scalar-relativistic PBE0 gives the isolated neutral Cu–Rh diatomic system (lowest electronic state found, relative to the separate atoms) (remark: not checked against measurements) an interaction potential at an internuclear distance of 1.3 Å of 29.55 eV, an interaction potential at an internuclear distance of 1.4 Å of 17.98 eV, an interaction potential at an internuclear distance of 1.5 Å of 10.74 eV, an interaction potential at an internuclear distance of 1.6 Å of 6.175 eV, an interaction potential at an internuclear distance of 1.8 Å of 1.069 eV and an interaction potential at an internuclear distance of 2 Å of -1.043 eV.